First-principles data

An inhibitor layer of acetylacetone (enol) (bound by Hacac → C5H7O2* + ½ H2) on bare Cu(111) slab (1.48 nm² cell) was studied in rev-vdW-DF2//r²SCAN+rVV10 (remark: r2SCAN+rVV10 missed its lab check on layers' densities and losses), where its differential reaction energy per molecule between coverages of 0 and 0.7 nm⁻² equals -0.24 eV, its differential reaction energy per molecule between coverages of 0.7 and 1.3 nm⁻² equals -0.39 eV, its differential reaction energy per molecule between coverages of 1.3 and 2 nm⁻² equals -0.23 eV, its differential reaction energy per molecule between coverages of 2 and 2.7 nm⁻² equals -0.21 eV and its differential reaction energy per molecule between coverages of 2.7 and 3.4 nm⁻² equals 0.36 eV.